crystal; case; theory; remark; (0/-1) charge transition level above the a-Y2O3 VBM [eV]
interstitial hydrogen near the interface between amorphous Y2O3 and the underlying amorphous SiO2; 3.8 Å into the amorphous Y2O3 from interface 1, bonded to 1 O at charge +2, bonded to 3 Y at charge -1; TASK; "one site in one model; a metastable level in HSE06; the glass itself may hold the carrier; includes a wider rearrangement of the stack; the H stays a proton, with its electrons on the stack's own atoms; not converged with the cell's size; its depth differs with its charge; the same calculation in HSE06 missed its lab check"; 0.81